formula  space group  system  method  remark  highest-frequency Γ mode without LO–TO splitting [cm-1]
LuBiIn2O6  P-3m1  -  MACE-MPA-0 (machine-learned potential)  without LO-TO splitting  604
TaO2  -  sheet  SevenNet-l3i5 (machine-learned potential)  without LO-TO splitting  641
PtHf$_3$S$_8$  P2/m  -  SevenNet-l3i5+D3(BJ) (machine-learned potential)  without LO-TO splitting  340
C$_5$Si  P3m1  ε$_{biax}$ = +1.5% in the (0001) plane  PBEsol  without LO-TO splitting  1227
cubic LaH$_2$  -  uniaxial strain ∥ [001]: -0.75%  PET-OMAD-S (machine-learned potential)  without LO-TO splitting  814
Ru4GeSi3  R3  +3.6% biaxial strain in the (11-20) plane  PET-MAD-S 1.6+D3(BJ) (machine-learned potential)  without LO-TO splitting  409
HfSiC$_2$  P6$_3$mc  -  SevenNet-0 (machine-learned potential)  without LO-TO splitting  794
Au$_2$SO$_4$  Fddd  -  PBE+D3(BJ)  without LO-TO splitting  998